* wurtzite gallium nitride (space group P6_3mc, hexagonal), pair made of a Be substitutional on Ga and an interstitial F atom, charge 0, C1 symmetry, atom: the defect's F, with 1 N and 1 Be as neighbours: r2SCAN angle at the fluorine atom between its bonds to N and Be 141 deg